First-principles data

According to hybrid DFT (HSE06), the hydrogen-palladium pair (H(i)–Pd(Si)) in diamond cubic elemental silicon in Fd-3m, #227 (charge 0, spin 1/2, about C1 symmetry, nucleus: Si with 4 Si at 2.34 to 2.36 Å, 5.97 Å from the atom with the most spin) (remark: the isotropic part lacks core polarization) has a ²⁹Si isotropic hf coupling (A_xx + A_yy + A_zz)/3 of -23.9 MHz and an A_dip(²⁹Si) (A∥ = A_iso + 2A_dip) of -4.25 MHz.